When tetragonal Al1 H8 N4 Rb1 (#85) is calculated with DFT (PBEsol), the average electron effective mass is 0.41 m_e.
When tetragonal O6 Sn1 Sr2 Ti1 (#123) (on the lattice of Ba2TiSnO6) is calculated with DFT (LDA), the average electron effective mass is 0.40 m_e.
When trigonal Ca1 O6 Sb2 (#162) (on the lattice of PbSb2O6) is calculated with DFT (PBEsol), the average electron effective mass is 0.39 m_e.
When a sheet of In6Se5S is calculated with DFT (PBE), the average electron effective mass is 0.19 m_e.
We ran r²SCAN+rVV10 on cerussite (PbCO3) and found that its average electron effective mass is 0.61 m_e.
When tetragonal Al2 Ga1 Sb3 (#119) (+1% uniaxial strain along [001]) is calculated with DFT (PBE), the average electron effective mass is 0.07 m_e.
We ran GLLB-SC on monoclinic O1 S1 Zn2 (#8) and found that its average electron effective mass is 0.21 m_e.
When tetragonal Ge1 O2 Zn1 (#99) (at 1 GPa) is calculated with rev-vdW-DF2, the average electron effective mass is 0.89 m_e.